Calculated properties

DFT (PBE) predicts that tetragonal CdSc2O4 (I-4) has an average electron effective mass of 0.62 m_e.

DFT (r2SCAN) predicts that an ultrathin sheet of PtSe2 has a valence band maximum below the vacuum level of 5.96 eV.